Computed values

## SiO2 on Si0.5Ge0.5(001) strained to Si, Si dangling bond (backed by two Si and one Ge, a model of the Pb1 centre) near the interface, 1.0 Å into the Si0.5Ge0.5 from interface 1, total charge 0, reaction: Si-H → H in one of that atom's back bonds
r2SCAN meta-GGA results
remark: one path at one site in one model; the end is hardly a minimum; only H's modes are counted, with one too many at the saddle; the same calculation in HSE06 missed its lab check
ΔZPE of the forward barrier for H: -0.014 eV
ZPE correction to E_a,fwd with D in place of H: -0.010 eV
zero-point correction to the reverse barrier with hydrogen: -0.007 eV
zero-point vibrational energy correction to the reverse activation barrier, deuterium isotope: -0.005 eV
reaction-energy shift from zero-point motion for ¹H: -0.007 eV
reaction ZPE change, products minus reactants, with D: -0.005 eV